First-principles data

[r²SCAN] MgZnS2 [R3m]: Pugh ratio (K/G) = 2.57, speed of longitudinal sound waves = 5.83 km/s, shear sound velocity = 2.95 km/s, average elastic wave velocity vm = 3.31 km/s, characteristic Debye temperature Θ = 356 K, glass limit of κ_lat = 0.85 W/(m·K)